Simulation summary

Task: estimate the DFT (PBEsol) result for a Zn_Pd center in PdAl5 (I4/mcm) (substituted fraction x = 1/8).
Answer: near-Fermi-level density of states (DOS, window half-width ≈ 0.4 eV) 0.274 states/eV per atom

Task: estimate the AM05 result for In5GeSe3S (Cm).
Answer: near-Fermi-level density of states (DOS, window half-width ≈ 0.4 eV) 0.266 states/eV per atom

Task: estimate the DFT (PBEsol) result for LaTiSnO6 (I-4).
Answer: near-Fermi-level density of states (DOS, window half-width ≈ 0.4 eV) 0.687 states/eV per atom

Q: What does optB86b-vdW give for a V_Y^{0} center in Y2NiAl4Si2 (I4/mmm) (calculated in a cell of 36 atoms)?
A: The near-Fermi-level density of states (DOS, window half-width ≈ 0.4 eV) is 0.336 states/eV per atom.

Q: What does r2SCAN-L give for an O_C center in ZrTaAlC (P6_3mc) (O doping level: 25%)?
A: The near-Fermi-level density of states (DOS, window half-width ≈ 0.4 eV) is 0.327 states/eV per atom.

Q: What does DFT (r2SCAN) give for Sc3CoCu2 (Cmmm)?
A: The near-Fermi-level density of states (DOS, window half-width ≈ 0.4 eV) is 0.622 states/eV per atom, the spin polarization near the Fermi level is 0.74 % and the maximum atom-resolved spin moment is 1.068 μ_B.

Q: What does DFT (PBEsol) give for In substituting for Zn (next to 5 Ir, 1 Sr and 4 Zn) in SrIr5Zn7 (C2) (1 in 14)?
A: The near-Fermi-level density of states (DOS, window half-width ≈ 0.4 eV) is 0.576 states/eV per atom.

Task: estimate the hybrid DFT (HSE06) result for MgRuNi2C (P4/mmm) (remark: doubtful: the average over energy may be far from the value at the Fermi level itself, and can even change the other way).
Answer: near-Fermi-level density of states (DOS, window half-width ≈ 0.4 eV) 0.174 states/eV per atom